At the the study of doping limits (r2SCAN, against HSE06's band edges) level, Ca2HfO4 [Pbam] shows an n-type pinning energy below the CBM of 0.25 eV and a p-type dopability limit above the valence band edge of 1.47 eV.
At the the study of doping limits (r2SCAN, against HSE06's band edges) level, Cu2SiTe2Se [Cmc21] shows an n-type pinning energy below the CBM of 0.47 eV and a p-type dopability limit above the valence band edge of -0.53 eV.